{"compound": "trigonal GePb11", "space_group": "P31m, trigonal", "method": "LDA", "density of electronic states g(E) within roughly 0.4 eV on either side of the Fermi level [states/eV per atom]": 0.419}
{"compound": "cubic HfMn4Zn", "space_group": "F-43m, cubic", "method": "r²SCAN", "ρ_calc [g/cm³]": 10.09, "average nearest-neighbor distance [Å]": 2.505, "lattice parameter a [Å]": 6.732, "mean distance d_avg of the 6 nearest atoms from the Mn site [Å]": 2.380}
{"compound": "Ti3Si5Ge", "space_group": "C2", "system": "-1.5% uniaxial strain along [100]", "method": "r²SCAN", "largest Si–ligand distance in the first coordination shell [Å]": 2.811, "mean ε_trans [%]": 0.186}
{"compound": "Be2CuScTe4", "space_group": "C2", "method": "HSE", "ρ_calc [g/cm³]": 5.014, "average nearest-neighbor distance [Å]": 2.519}
{"compound": "orthorhombic RbBiH6", "space_group": "Pmmm, orthorhombic", "system": "at 2.5 GPa", "method": "r2SCAN+D3(BJ)", "mean atomic volume [Å³ per atom]": 14.3}
{"compound": "BaTiRuO6", "space_group": "P-31c", "method": "PBEsol+DMFT", "maximum PM-phase persistent d-shell moment [Bohr magnetons]": 1.461, "highest instantaneous on-site magnetic moment of the d electrons [Bohr magnetons]": 2.110}
{"compound": "orthorhombic Fe3Co2Pt6Ni", "space_group": "Amm2, orthorhombic", "method": "GGA-PBEsol", "lattice parameter a [Å]": 2.678, "lattice parameter b [Å]": 5.367, "c [Å]": 21.98, "ρ_calc [g/cm³]": 15.92, "average nearest-neighbor distance [Å]": 2.623, "distance from nickel to the closest atom in its first coordination shell [Å]": 2.628}
{"compound": "hexagonal TiMoN2", "space_group": "P6_3/mmc, hexagonal", "method": "PET-OMat-S (machine-learned potential)", "minimum optical phonon frequency ω_min at the Γ point (imaginary modes negative) [1/cm]": 129.8}
{"compound": "triclinic C20H10N2", "space_group": "P-1, triclinic", "system": "at 1.5 GPa", "method": "rVV10", "minimum optical phonon frequency ω_min at the Γ point (imaginary modes negative) [1/cm]": 50.24}
{"compound": "monoclinic GeAl2S4", "space_group": "C2/m, monoclinic", "method": "r²SCAN", "mean atomic volume [Å³ per atom]": 19.1}
{"compound": "CoRuCuAl2", "space_group": "P4mm", "method": "LDA", "density of electronic states g(E) within roughly 0.2 eV on either side of the Fermi level [states/eV per atom]": 0.712}
{"compound": "tetragonal Ti4CoAu", "space_group": "P4/mmm, tetragonal", "method": "r²SCAN", "E_f [eV per atom]": -0.34}
{"compound": "Ni4Cu5Sn3", "space_group": "P3m1", "method": "HSE", "theoretical band-gap energy [eV]": 0.00}
{"compound": "cubic TaMo15", "space_group": "Pm-3m, cubic", "system": "+1.5% biaxial strain in the (001) plane", "method": "HSE12", "density of electronic states g(E) within roughly 0.4 eV on either side of the Fermi level [states/eV per atom]": 0.401, "⟨σ_∥⟩ (tension positive) [GPa]": 8.510}
{"compound": "tetragonal TaFe6Al", "space_group": "P4/mmm, tetragonal", "method": "GGA-PBEsol", "density of electronic states g(E) within roughly 0.2 eV on either side of the Fermi level [states/eV per atom]": 0.811, "spin polarisation in the vicinity of the Fermi level [%]": -47.86, "largest local spin magnetic moment μ_spin [Bohr magnetons]": 2.068, "magnetocrystalline anisotropy energy (positive for an easy axis) [meV/atom]": 0.050, "K_u [MJ/m³]": 0.673, "M_orb for the most magnetic atomic species [Bohr magnetons]": 0.073}
{"compound": "NaNbO3", "space_group": "Pm-3m", "system": "at 2 GPa", "method": "r2SCAN+D3(BJ)", "remark": "doubtful", "hole effective mass m_h* harmonically averaged over directions [m₀]": 1.568}